europium monoxide (Fm-3m, No. 225) by r²SCAN → density ρ 8.67 g/cm3, decomposition energy (negative if stable) -105 meV per atom, cohesive energy 5.54 eV atom⁻¹, electronic density of states at the Fermi level N(E_F) 0.47 per eV per atom; vs experimental value: density = 8122 kg/m³ (B1 (NaCl))
(121)-oriented BiO₄Y surface (C2/c, No. 15) by r2SCAN+rVV10 → surface energy 1.21 J m⁻²
SiGe on Ge at −2.5% strain, with Si–Si pairs by our DFT code (r2SCAN) (remark: positive if it keeps its carrier in the second material) → valence band discontinuity 0.382 eV, conduction-band offset ΔE_c -0.104 eV
WSe2 with 30% WS2, doped with 10^20.68 cm⁻³ Nb, grown at 650 °C with anion share 0.7 by VASP (PBEsol) → log10 hole carrier concentration (cm-3) 20.68, acceptor ionisation energy 0.0881 eV, decimal logarithm of the solubility in atoms per cubic centimetre 20.85, supersaturation of the dopant -0.0917 eV
Be-doped GaSb (10^20.3 cm⁻³) grown at 680 °C with an anion share of 0.8 by HSE (33% exact exchange) with PBEsol spin-orbit shift → acceptor ionisation energy 0.0107 eV
AsNiSc (Pnma, No. 62) by HSE06 → calculated VBM–CBM gap 0.00 eV
Li-doped SnSe (10^20.3 cm⁻³) grown at 400 °C with an anion share of 1 by our DFT code (r2SCAN) → log10 hole carrier concentration (cm-3) 20.30, acceptor ionisation energy 0.000865 eV, log₁₀ of the charge carried by compensating defects in e per cm³ 14.95, decimal logarithm of the solubility in atoms per cubic centimetre 19.83, supersaturation of the dopant 0.154 eV
silicon–germanium containing 5% germanium and 10^20.35 boron atoms/cm³, annealed at 300 °C following growth at 900 °C in a hydrogen ambient of 10^−1 bar by VASP (PBEsol) (remark: an upper limit) → log₁₀ of the charge carried by compensating defects in e per cm³ 12